First-principles data

formula; symmetry; case; functional; remark; result
Y2InGa3N6; P31m; -3% biaxial strain in the (0001) plane; GGA-PBEsol; -; average volume per atom 13.7 Å³ per atom
In2ScGaO6; R3; -2.4% uniaxial strain along [11-20]; GGA-PBE; -; "elastic strain energy 4.415 meV/atom; axial stress under uniaxial loading (tensile positive) -4.668 GPa"
PbVS3; P63/mmc; -; MACE-MPA-0 (machine-learned potential); without LO-TO splitting; highest-frequency Γ mode without LO–TO splitting 345 cm-1
trigonal Cd2SeTe; P3m1, trigonal; -; GGA-PBEsol; -; "polycrystalline shear modulus in the Voigt-Reuss-Hill approximation 14.34 GPa; polycrystalline Young's modulus (Hill) 39.01 GPa; elastic stiffness coefficient c11 66.55 GPa; elastic stiffness coefficient c12 38.64 GPa; elastic stiffness coefficient c13 32.59 GPa"